r2SCAN gives the tin–lithium complex (Sn_Ga–Li_Ga) in β-Ga2O3 (charge -1, on the Ga site with 6 O at 1.94 to 2.07 Å, atom: Li with 6 O at 1.98 to 2.32 Å, part of the defect) a Li Bader charge q (ground state) of 0.87 e.